gaseous Y(thd)3(bipy), from the crystal with space group P-1, 2 formula units per primitive cell, hypothetical packing copied from the Dy analogue by rev-vdW-DF2 → total dipole moment μ<sub>tot</sub> 6.31 D, lowest normal-mode frequency (harmonic) 14 cm⁻¹, mean Y-O bond length 2.304 Å, mean Y-N bond length 2.571 Å